Task: estimate the r2SCAN+rVV10 with HSE06 band edges result for cubic La2Hf2O7(110)/tetragonal Cu2HgGeS4(110).
Answer: valence-band edge of La2Hf2O7 above that of Cu2HgGeS4 -1.83 eV and conduction-band edge of La2Hf2O7 above that of Cu2HgGeS4 2.99 eV

Task: estimate the r2SCAN+rVV10 with HSE06 band edges result for P6/mmm Li3N(10-10) on F-43m GaAs(111)A, fit 3.
Answer: valence-band edge of Li3N above that of GaAs -1.49 eV and conduction-band edge of Li3N above that of GaAs -0.786 eV